{"compound": "monoclinic Ca₂N₄TiZr", "space_group": "P2/m, No. 10", "system": "at 4 GPa", "method": "HSE06", "average volume per atom [Å3/atom]": 12.1}